Computed values

Formula & Space group & Case & Functional & Result \\
\hline
Ni2SSe & No. 187 & P = 1.5 GPa & PBEsol & near-Fermi-level density of states (DOS, window half-width ≈ 0.2 eV) 0.613 states/eV per atom; average Fermi velocity 3.868 10⁵ m/s \\
vanadium tungsten selenide VWSe4 & - & isolated sheet & PBE & near-Fermi-level density of states (DOS, window half-width ≈ 0.2 eV) 0.597 states/eV per atom \\
vanadium cobalt boride VCoB2 & No. 119 & P = 7.5 GPa & PBE & near-Fermi-level density of states (DOS, window half-width ≈ 0.2 eV) 0.480 states/eV per atom \\
HfTiVN3 & P3m1 & +0.8% biaxial strain in the (10-10) plane & AM05 & near-Fermi-level density of states (DOS, window half-width ≈ 0.2 eV) 0.481 states/eV per atom; strain energy per atom 2.172 meV atom⁻¹; average in-plane stress (σ_xx + σ_yy)/2 (tensile > 0) 4.383 GPa \\